crystal	symmetry	functional	result
PbSiTe4Tl2	I-42m	r2SCAN+rVV10	calculated direct band gap 0.99 eV; calculated band gap with SOC 0.36 eV
Zn2Ga6Al	R3	r²SCAN	σ_abs/V for a small spherical nanoparticle in water at λ = 400–700 nm 4.3 μm²/μm³; σ_abs/V for a small spherical nanoparticle in water at λ = 700–1350 nm 1.2 μm²/μm³
HfMoTi2	P4/mmm	r²SCAN	DOS at EF 1.53 per eV per atom
GeRh3Zn2	P-3m1	r²SCAN	ωp 4.46 eV; rms Fermi velocity ⟨v_F²⟩^(1/2) 6.76 ×10⁵ m/s; product of electrical resistivity ρ and carrier mean free path λ 19.5 ×10⁻¹⁶ Ω m²; lowest plasma frequency ωp 3.22 eV; ħω_p (max) 4.97 eV; ρλ product along the best axis 16.5 ×10⁻¹⁶ Ω m²
Ba4Bi3Sn9	P6_3/mmc	r²SCAN	barium 5p occupation number per atom 6.0; band center ε_5p − EF of occupied Ba states -14.08 eV; tin 5s occupation number per atom 1.7; band center ε_5s − EF of occupied Sn states -6.86 eV; tin 5p occupation number per atom 2.8; band center ε_5p − EF of occupied Sn states -2.65 eV
RhIr2Zn8	Immm	r²SCAN	DOS at EF 0.28 per eV per atom
F2Xe	I4/mmm	HSE06	calculated band-gap energy 4.3 eV
Ag4Au4Bi	I4/mmm	r²SCAN	interband part of Im ε(ω) at a photon energy of 0.5 eV 79; interband part of Im ε(ω) at a photon energy of 0.75 eV 46; interband part of Im ε(ω) at a photon energy of 1 eV 36; interband part of Im ε(ω) at a photon energy of 1.25 eV 32; interband part of Im ε(ω) at a photon energy of 1.5 eV 30; interband part of Im ε(ω) at a photon energy of 2 eV 17
Mo3Rh5	Amm2	r²SCAN	average volume per atom 14 A^3/atom
Ni2Si2Sr	Fddd	r²SCAN	interband part of Im ε(ω) at a photon energy of 0.5 eV 91; interband part of Im ε(ω) at a photon energy of 0.75 eV 42; interband part of Im ε(ω) at a photon energy of 1 eV 27; interband part of Im ε(ω) at a photon energy of 1.25 eV 23; interband part of Im ε(ω) at a photon energy of 1.5 eV 12; interband part of Im ε(ω) at a photon energy of 2 eV 6.2
InIrSnSr	R3m	HSE06	calculated band-gap energy 0.0 eV
BSi3Tb5	P6_3/mcm	r²SCAN	ρλ along the worst axis 47.4 ×10⁻¹⁶ Ω m²
TlSc2F7	Cmmm	r²SCAN	fluorine 2p occupation number per atom 5.6; fluorine 2p band centre (filled states only, valence band top at zero) -3.04 eV
PdSe	P4_2/mmc	r²SCAN	L* 74; redness (a*) 1; b* coordinate in CIELAB colour space 6; chroma (C*ab) 6
Hf2MnIr	P4/mmm	r²SCAN	DOS at EF 0.23 per eV per atom
Mo2V2W3	C2/m	r²SCAN	enthalpy of formation -0.1 eV atom⁻¹